MACE-MPA-0+D3(BJ) (machine-learned potential) predicts that H4CdZnO4 in P2/m has a formation energy of -1.26 eV/atom. TPSS gives a sheet of CoCl2 in P-3m1 (1 layer) a net magnetic moment of 1.00 μB/atom. r²SCAN+rVV10 predicts that a bromine-for-selenium substitution in Nb2S3Se in P3m1, trigonal (on 1 of 4 sublattice sites) has a density of states within about 0.4 eV of the Fermi level of 0.564 states/eV per atom. PBEsol predicts that ScGaO3 in R-3, rhombohedral has a volume of 10.6 Å³/atom. Measurements on YOCl (P4/nmm) find a = 3.903, c = 6.597 Å (PbFCl type). LDA predicts that YOCl in P4/nmm, tetragonal has a lattice constant a of 3.828 Å and a lattice constant c of 6.484 Å. rVV10 predicts that V substituting for Mo in W3MoS8 in P-6m2 (1 in 4) has a substitution energy of -0.03 eV. When bulk CrTe (B8_1 (NiAs type), P63/mmc) is measured, the band gap is 0 eV (metallic, no gap). PBE gives the (001) surface of CrTe in Fm-3m (11.4 Å film) a computed band gap of 0.00 eV. PBE gives the (11-20) surface plane of TaNbAsP in P3m1, trigonal (6.7 Å thick) (remark: doubtful) a density of states within about 0.2 eV of the Fermi level of 0.430 states/eV per atom.